Simulation summary

Formula; Symmetry; Functional; Result
PuClF; P6̄m2, No. 187; r2SCAN meta-GGA; magnitude of m_s(Pu) with SOC 4.77 Bohr magnetons
Na₂Sc₂NpS₆; C2/m, No. 12; r2SCAN meta-GGA; magnitude of m_s(Np) with SOC 2.75 Bohr magnetons
Sr₄Ce₃NpN₈; R3̄m, No. 166; r2SCAN meta-GGA; "magnitude of m_s(Np) with SOC 2.40 Bohr magnetons; total spin magnetic moment with spin-orbit coupling 2.82 μB per formula unit"
CeMo₂SbO₉; C2/c, No. 15; r²SCAN+U; "magnitude of m_s(Ce) with SOC 0.93 Bohr magnetons; total spin magnetic moment with spin-orbit coupling 0.99 μB per formula unit"
RhPt₃; Pmmm, No. 47; r2SCAN meta-GGA; "magnitude of m_s(Rh) with SOC 0.85 Bohr magnetons; magnitude of m_s(Pt) with SOC 0.29 Bohr magnetons; total spin magnetic moment with spin-orbit coupling 1.68 μB per formula unit"
SrCrTeO₆; P312, No. 149; r2SCAN meta-GGA; magnitude of m_s(Cr) with SOC 1.63 Bohr magnetons
TlMnNpSe₃; P2₁/m, No. 11; r²SCAN+rVV10; "magnitude of m_s(Mn) with SOC 4.08 Bohr magnetons; magnitude of m_s(Np) with SOC 3.52 Bohr magnetons"
NiPdAuZn; F-43m; r2SCAN meta-GGA; magnitude of m_s(Ni) with SOC 0.38 Bohr magnetons
V2Co3Pt3; Pmmm; r2SCAN meta-GGA; "magnitude of m_s(V) with SOC 1.67 Bohr magnetons; total spin magnetic moment with spin-orbit coupling 0.85 μB per formula unit"
PbMgFe₂O₆; R3, No. 146; r²SCAN+U; magnitude of m_s(Fe) with SOC 3.92 Bohr magnetons
Au₂PuCl₆; C2/c, No. 15; r²SCAN+rVV10; "magnitude of m_s(Pu) with SOC 3.76 Bohr magnetons; total spin magnetic moment with spin-orbit coupling 4.01 μB per formula unit"
MnCu₁₅Au₄; P4/mmm, No. 123; r2SCAN meta-GGA; magnitude of m_s(Mn) with SOC 3.88 Bohr magnetons
Na₂Cu₂TeO₆; C2/m, No. 12; r2SCAN meta-GGA; magnitude of m_s(Cu) with SOC 0.65 Bohr magnetons
Y₂MnNpO₈; C2/m, No. 12; r2SCAN meta-GGA; magnitude of m_s(Mn) with SOC 3.20 Bohr magnetons
Cr₅Rh₆Sb; C2/m, No. 12; r2SCAN meta-GGA; magnitude of m_s(Cr) with SOC 2.94 Bohr magnetons
Cu₂ZnIrO₆; P1, No. 1; r²SCAN+U; "magnitude of m_s(Cu) with SOC 0.62 Bohr magnetons; magnitude of m_s(Ir) with SOC 0.85 Bohr magnetons"
CsLiPuBr₆; P3̄1c, No. 163; r²SCAN+U; "magnitude of m_s(Pu) with SOC 3.83 Bohr magnetons; total spin magnetic moment with spin-orbit coupling 3.86 μB per formula unit"
CaFeIrSi2; I-4m2; r2SCAN meta-GGA; magnitude of m_s(Fe) with SOC 2.13 Bohr magnetons
Cd₂MnSbO₆; C2/m, No. 12; r²SCAN+U; magnitude of m_s(Mn) with SOC 3.37 Bohr magnetons
Pa₂N₂Po; I4/mmm, No. 139; r2SCAN meta-GGA; "magnitude of m_s(Pa) with SOC 0.54 Bohr magnetons; total spin magnetic moment with spin-orbit coupling 1.85 μB per formula unit"
CsIrF₆; P1̄, No. 2; r2SCAN meta-GGA; magnitude of m_s(Ir) with SOC 0.79 Bohr magnetons
Gd₂USe₅; Pnma, No. 62; r2SCAN meta-GGA; "magnitude of m_s(Gd) with SOC 6.98 Bohr magnetons; magnitude of m_s(U) with SOC 1.82 Bohr magnetons"
Tl₃Ce₂ScS₆; C2/m, No. 12; r²SCAN+rVV10; "magnitude of m_s(Ce) with SOC 0.98 Bohr magnetons; total spin magnetic moment with spin-orbit coupling 1.98 μB per formula unit"
RbMnPuCl₆; P3̄1c, No. 163; r²SCAN+U; "magnitude of m_s(Mn) with SOC 4.51 Bohr magnetons; magnitude of m_s(Pu) with SOC 4.56 Bohr magnetons"
InCmSe₂; R3̄m, No. 166; r²SCAN+rVV10; absolute local spin moment on curium including SOC 6.58 Bohr magnetons
SrCuPuS4; P21/m; r2SCAN meta-GGA; "magnitude of m_s(Pu) with SOC 4.05 Bohr magnetons; total spin magnetic moment with spin-orbit coupling 3.88 μB per formula unit"
ZnPuF₆·3H₂O; C2/c, No. 15; r2SCAN meta-GGA; "magnitude of m_s(Pu) with SOC 3.40 Bohr magnetons; total spin magnetic moment with spin-orbit coupling 3.85 μB per formula unit"
Ca₂NiTaO₆; P2₁/m, No. 11; r²SCAN+U; "magnitude of m_s(Ni) with SOC 1.27 Bohr magnetons; total spin magnetic moment with spin-orbit coupling 1.00 μB per formula unit"
K₂La₂IrO₇; R3̄c, No. 167; r2SCAN meta-GGA; magnitude of m_s(Ir) with SOC 1.10 Bohr magnetons
Tl₂RuBr₂F₄; P1̄, No. 2; r2SCAN meta-GGA; magnitude of m_s(Ru) with SOC 1.11 Bohr magnetons
Cs₄U₃NpS₁₂; Im3̄m, No. 229; r²SCAN+rVV10; "magnitude of m_s(Np) with SOC 2.73 Bohr magnetons; total spin magnetic moment with spin-orbit coupling 1.00 μB per formula unit"
NaEuTl₂; Fm3̄m, No. 225; r2SCAN meta-GGA; magnitude of m_s(Eu) with SOC 6.86 Bohr magnetons